Crystal  Space group  System  Theory  Remark  Specific surface energy [J m⁻²]
Nb3Al2N  P4132  (100) surface  r²SCAN  -  2.49
SiSeS  P21/c  (100) surface  r²SCAN  -  0.02
(100)-oriented BeGa₂Te₄ surface  I4̄, #82  -  r²SCAN  -  0.42
(110)-oriented beta-NaFeO2-type MgSnN₂ surface  -  -  r²SCAN+rVV10  may be polar  2.01
(101)-oriented LiSr₂ReN₄ surface  P2₁/m, #11  -  r²SCAN+rVV10  -  0.86
(110)-oriented cubic Na₂WO₄ surface  -  -  r²SCAN  -  0.66
(001)-oriented Ti₆Ga₂N surface  P4/mmm, #123  -  r²SCAN  -  1.87
(101)-oriented AgCu₂PS₄ surface  I4̄, #82  -  r²SCAN  -  0.31
(010)-oriented W₃B₂ surface  Cmmm, #65  -  r²SCAN  -  2.97
Tb  P63/mmc  (20-21) surface  r²SCAN+rVV10  -  1.25
Mn3Co4Ge  I4/mmm  (100) surface  r²SCAN  -  2.20
(201̄)-oriented Tc₅Si surface  C2/m, #12  -  r²SCAN  -  2.53
(011̄2)-oriented Pd₂₀Te₇ surface  R3̄, #148  -  r²SCAN  -  0.84
(100)-oriented Cu₂SnTe₃ surface  Imm2, #44  -  r²SCAN+rVV10  -  0.49
(130)-oriented YFe₅B₂ surface  Immm, #71  -  r²SCAN  -  2.45
(011̄2)-oriented Hf₃Co₈Ga surface  R3m, #160  -  r²SCAN  -  2.40